Cu3AsS4 (space group Pmn21), N substituting for S (site 2 of 3), 1 in 16 / HSE06 / substitutional energy: 2.69 eV
RuNi4Ga5 (space group P4/mmm) / MACE-MPA-0 (machine-learned potential) / G_VRH: 49.69 GPa / Young's modulus (Voigt–Reuss–Hill average): 135.1 GPa / single-crystal elastic constant C11: 193.3 GPa / single-crystal elastic constant C12: 146.1 GPa / single-crystal elastic constant C13: 138.4 GPa / single-crystal elastic constant C33: 214.9 GPa
Al2O9Sr3Ta (space group #164), aluminum-site zinc (Zn_Al), 1 out of 6 / r²SCAN+rVV10 / substitutional energy: 6.82 eV
CoNi3Pt2(11-20) surface (space group #156), 5.3 Å thick layer / EAM (force field) / γ_surf: 2.41 J/m^2
Pt2RhZn (space group #65), rhodium-site iron (Fe_Rh), 1 out of 8 / PBEsol / density of electronic states g(E) within roughly 0.4 eV on either side of the Fermi level: 0.728 states/eV per atom / near-E_F spin polarization: -1.60 % / net μ_spin per cell: 2.321 μ_B / largest local magnetic moment (spin contribution): 2.905 μ_B
Sr2In2O5, (100) film, about 14 Å thick (on the ordered crystal's own axes), with Pb for the outermost Sr / HISS / ionization potential (IP): 5.80 eV
BiCaCu(10-10) surface (space group #186), 11.9 Å thick layer / HSE06 (remark: doubtful: it includes the strain energy of another functional's geometry) / γ_surf: 0.86 J/m^2
In3Ga4AlP8 (space group Pm), neutral Ga-on-In antisite (site 1 of 3), 32-atom cell, from the pure elements / r²SCAN / E_form: -0.35 eV
β1-AlCu3, aluminum-site silver (Ag_Al), 1 out of 8 / r²SCAN+SOC (remark: doubtful) / substitutional energy: 1.27 eV
AsBaO5Sc (space group #15), neutral scandium monovacancy (V_Sc), relative to the pure elements, supercell of 32 atoms / r²SCAN (remark: doubtful: the cell isn't fully relaxed) / E_form: 12.92 eV
CdInSSb(11-20) surface (space group #160), 11.0 Å thick layer / PBEsol / γ_surf: 0.30 J/m^2
Al2Ru3Ti(110) surface (space group #123), 8.5 Å thick layer / HSE06 / density of electronic states g(E) within roughly 0.2 eV on either side of the Fermi level: 0.368 states/eV per atom
Cd3Mg3Se2Te4 (space group #156), cadmium-site vanadium (site 1 of 3), 1 out of 9 / PBEsol / net μ_spin per cell: 3 μ_B / largest local magnetic moment (spin contribution): 2.402 μ_B
CuInPd2Sc4 (space group #166), neutral indium-on-palladium antisite defect (In_Pd), 32 atoms/cell / HSE06 / density of electronic states g(E) within roughly 0.4 eV on either side of the Fermi level: 0.495 states/eV per atom
Au2BiIn2Sn (space group #8) / r²SCAN / average volume per atom: 25.5 Å3/atom
BeCd3S4(100) surface (space group #121), 5.6 Å thick layer / r²SCAN / computed min. direct gap: 0.838 eV
BaHfP2(11-20) surface (space group #166), 7.8 Å thick layer / HSE06 / computed energy band gap: 0.88 eV
rock-salt PbTe / LDA / incompressibility: 50 GPa; vs observed: bulk modulus 40.85 GPa (rock salt, single crystal, from stiffness constants)
AlCZr3 (space group #63) / HSE12s / density of electronic states g(E) within roughly 0.4 eV on either side of the Fermi level: 0.523 states/eV per atom
GaOSc3 (space group #194) / PBEsol / average volume per atom: 16.1 Å3/atom
Cu2PtRh(11-20) surface (space group #160), 8.0 Å thick layer / r²SCAN+SOC (remark: doubtful) / density of electronic states g(E) within roughly 0.2 eV on either side of the Fermi level: 1.124 states/eV per atom
Cu2ZnZr (space group #225) / LDA / density of electronic states g(E) within roughly 0.4 eV on either side of the Fermi level: 0.383 states/eV per atom
In2NP (space group #8), phosphorus-site oxygen (O_P) (site 3 of 3), 1 out of 9 / r²SCAN+D3(BJ)-ATM / computed energy of the lowest unoccupied state relative to the highest occupied state: 0.000 eV
HfSb2 (space group #140), hafnium-site titanium (Ti_Hf), 1 out of 8 / GAM / density of electronic states g(E) within roughly 0.4 eV on either side of the Fermi level: 0.433 states/eV per atom
GaAlSb2 (space group C222) / HSE06 / formation energy from the elements: 0.03 eV/atom
MgN4Zr3(100) surface (space group #139), 4.5 Å thick layer / PBEsol / γ_surf: 1.58 J/m^2
BeSiTe4Tl2(100) surface (space group #121), 12.5 Å thick layer / LDA / ionization potential (IP): 5.43 eV
Al4Ir3(0001) surface (space group #166), 20.2 Å thick layer / PET-MAD-S 1.6 (machine-learned potential) / γ_surf: 1.71 J/m^2
CrNb2V (space group #5) / PET-OMat-S (machine-learned potential) (remark: doubtful) / G_VRH: 19.27 GPa / Young's modulus (Voigt–Reuss–Hill average): 55.84 GPa / mixing enthalpy with respect to Immm V3Cr and Immm Nb3Cr: 28.91 meV atom⁻¹ / Poisson's ratio (Hill): 0.449 / longitudinal acoustic velocity (polycrystalline average): 5.171 km s⁻¹ / S-wave velocity of the polycrystalline material: 1.577 km s⁻¹
BaCa4Sr8(100) surface (space group #87), 14.8 Å thick layer / PBEsol / density of electronic states g(E) within roughly 0.2 eV on either side of the Fermi level: 1.369 states/eV per atom
Ta13Nb3 (space group Amm2), neutral Ta vacancy (site 3 of 7), 32-atom cell, Ta-rich / SevenNet-0 (machine-learned potential) / E_form: 2.69 eV
CdMgO3Zn (space group #115), oxygen-site nitrogen (N_O) (next to 2 Cd and 2 Zn), 1 out of 24 / HSE06 (remark: doubtful: the run may have ended in a false, metastable or unconverged electronic or spin state) / computed maximum gap around the Fermi energy: 0.496 eV / computed energy of the lowest unoccupied state relative to the highest occupied state: 0.000 eV / largest local magnetic moment (spin contribution): 0.637 μ_B